Relaxed structures from a DFT study of these cases:
- perovskite BaTiO3 with 4 K for Ba and 4 Ta for Ti in 8 formula units; one quasi-random cell, stress-free
- perovskite KTaO3; stress-free

They can include metastable forms, forms that only their symmetry keeps from distorting, and reference structures, such as a clean host or a free molecule. Many lattices were held, and may come from another functional. Learned potentials proposed many of the starting structures, and made any amorphous part.

A crystal, started in the perovskite structure (BaKTaTiO6), loosely relaxed in PBEsol with the lattice free:
{"group": "Cc", "cell": {"a": 11.322, "b": 11.321, "c": 7.978, "beta": 90.08}, "sites": [["Ba", "4a", 0.0092, 0.001, 0.9981], ["Ba", "4a", 0.252, 0.243, 0.4982], ["K", "4a", 0.2517, 0.2445, 0.9984], ["K", "4a", 0.4956, 0.0006, 0.9988], ["O", "4a", 0.0015, 0.2472, 0.9983], ["O", "4a", 0.0059, 0.2474, 0.4989], ["O", "4a", 0.1274, 0.1268, 0.7486], ["O", "4a", 0.1301, 0.3755, 0.7461], ["O", "4a", 0.1312, 0.3738, 0.2508], ["O", "4a", 0.1324, 0.1183, 0.253], ["O", "4a", 0.2536, 0.0023, 0.507], ["O", "4a", 0.2561, 0.4984, 0.4981], ["O", "4a", 0.3791, 0.3756, 0.2495], ["O", "4a", 0.3794, 0.1255, 0.2523], ["O", "4a", 0.3799, 0.3778, 0.7467], ["O", "4a", 0.3811, 0.1311, 0.7492], ["Ta", "4a", 0.0037, 0.2533, 0.7516], ["Ta", "4a", 0.249, 0.4974, 0.2474], ["Ti", "4a", 0.2507, 0.0081, 0.2357], ["Ti", "4a", 0.4924, 0.2421, 0.7534]]}

A crystal, started in the perovskite structure (BaKTaTiO6), relaxed in PBEsol with the lattice free:
{"group": "Cc", "cell": {"a": 11.337, "b": 11.325, "c": 7.97, "beta": 90.07}, "sites": [["Ba", "4a", 0.0042, 0.0009, 0.9963], ["Ba", "4a", 0.2475, 0.2428, 0.4976], ["K", "4a", 0.2478, 0.2442, 0.9963], ["K", "4a", 0.4915, 0.0006, 0.9975], ["O", "4a", 0.1125, 0.13, 0.2469], ["O", "4a", 0.1169, 0.1247, 0.7438], ["O", "4a", 0.1201, 0.3751, 0.7451], ["O", "4a", 0.1203, 0.3745, 0.2489], ["O", "4a", 0.2418, 0.0024, 0.4896], ["O", "4a", 0.245, 0.4985, 0.4968], ["O", "4a", 0.3662, 0.1236, 0.7439], ["O", "4a", 0.3672, 0.378, 0.7445], ["O", "4a", 0.3683, 0.1266, 0.2475], ["O", "4a", 0.3694, 0.3757, 0.2486], ["O", "4a", 0.4912, 0.2515, 0.4963], ["O", "4a", 0.4955, 0.2513, 0.9974], ["Ta", "4a", 0.2452, 0.4985, 0.7475], ["Ta", "4a", 0.4949, 0.2458, 0.2433], ["Ti", "4a", 0.0067, 0.2507, 0.2423], ["Ti", "4a", 0.2576, 0.0083, 0.7587]]}

A crystal, started in the perovskite structure (BaKTaTiO6), relaxed in r2SCAN+rVV10 with the lattice free:
{"group": "Cc", "cell": {"a": 11.35, "b": 11.338, "c": 7.977, "beta": 90.09}, "sites": [["Ba", "4a", 0.0038, 0.0008, 0.9963], ["Ba", "4a", 0.2473, 0.2432, 0.4974], ["K", "4a", 0.2476, 0.2446, 0.9963], ["K", "4a", 0.4919, 0.0006, 0.9974], ["O", "4a", 0.1125, 0.1308, 0.2468], ["O", "4a", 0.117, 0.1255, 0.7442], ["O", "4a", 0.1198, 0.3755, 0.7454], ["O", "4a", 0.1202, 0.3749, 0.2485], ["O", "4a", 0.2426, 0.002, 0.4896], ["O", "4a", 0.2447, 0.4986, 0.4968], ["O", "4a", 0.3665, 0.3782, 0.7448], ["O", "4a", 0.3667, 0.1234, 0.7445], ["O", "4a", 0.3688, 0.1262, 0.2473], ["O", "4a", 0.369, 0.3754, 0.2483], ["O", "4a", 0.4916, 0.2507, 0.4962], ["O", "4a", 0.4954, 0.2505, 0.9979], ["Ta", "4a", 0.2448, 0.4984, 0.7475], ["Ta", "4a", 0.4949, 0.2453, 0.2431], ["Ti", "4a", 0.0066, 0.2513, 0.2418], ["Ti", "4a", 0.2583, 0.0084, 0.7588]]}

A crystal, started in the perovskite structure (BaKTaTiO6), relaxed in LDA with the lattice free:
{"group": "Cc", "cell": {"a": 11.224, "b": 11.221, "c": 7.904, "beta": 90.13}, "sites": [["Ba", "4a", 0.0041, 0.001, 0.9966], ["Ba", "4a", 0.2471, 0.2428, 0.4975], ["K", "4a", 0.2473, 0.2438, 0.9968], ["K", "4a", 0.4909, 0.0006, 0.9977], ["O", "4a", 0.1137, 0.1292, 0.2469], ["O", "4a", 0.1177, 0.1244, 0.7437], ["O", "4a", 0.1203, 0.3748, 0.2489], ["O", "4a", 0.1204, 0.3749, 0.7446], ["O", "4a", 0.2423, 0.0023, 0.4909], ["O", "4a", 0.2459, 0.4985, 0.4967], ["O", "4a", 0.367, 0.1242, 0.7438], ["O", "4a", 0.368, 0.1262, 0.2469], ["O", "4a", 0.3684, 0.3769, 0.7445], ["O", "4a", 0.3699, 0.3757, 0.2481], ["O", "4a", 0.4915, 0.2513, 0.496], ["O", "4a", 0.4956, 0.2512, 0.9962], ["Ta", "4a", 0.2442, 0.4993, 0.7472], ["Ta", "4a", 0.4946, 0.2457, 0.2444], ["Ti", "4a", 0.0042, 0.2495, 0.2443], ["Ti", "4a", 0.2567, 0.0081, 0.7575]]}
